Within DFT-r2SCAN, Mg₃NF₃ (Pm3̄m, #221) (remark: without LO-TO splitting) is found to have a highest zone-center phonon frequency of 610 cm⁻¹. RuAuCaSi₂ (I4̄m2, #119) was studied in DFT-r2SCAN (remark: without LO-TO splitting), where its highest zone-center phonon frequency equals 439 cm⁻¹. Within rVV10, Au₃SF₂ (Immm, #71) (remark: without LO-TO splitting) is found to have a highest zone-center phonon frequency of 291 cm⁻¹. AlLa₃O (Pm3̄m, #221) (+1.12% shear strain between [110] and [001]) was studied in DFT-r2SCAN (remark: without LO-TO splitting), where its highest zone-center phonon frequency equals 352 cm⁻¹.